First-principles data

When RbKIn2PbSn [Imm2] is calculated with LDA (remark: doubtful: it includes the strain energy of another functional's geometry), the mixing enthalpy with respect to P4mm Rb2In2PbSn and P4mm K2In2PbSn is 1.621 meV per atom.